monoclinic HfO2, Zr_Hf-W_Hf associate, charge +1, spin 1/2, about C1 symmetry, nucleus: W with 7 O at 1.91 to 2.21 Å, part of the defect and with the most spin
functional: DD-PBE0 on HSE06 geometries
remark: transition-metal guests' couplings missed their lab check; much of the isotropic part may be the PAW potential's error; the PAW potential made test molecules' isotropic parts too large; the orbital term is left out, and may be large; the isotropic part lacks core polarization
isotropic ¹⁸³W hyperfine coupling a: -196 MHz